Calculations on an ordered monolayer of the thiol C18H38S (R-SH → RS* + ½ H2, R = octadecyl) on bare Cu(111) substrate (surface density 5.21 molecules per nm², 2 in each cell) with optB88-vdW on rev-vdW-DF2 geometries (remark: not checked against measurements; noisy by about 0.05 eV) yield a work function of the surface without the monolayer of 5.11 eV.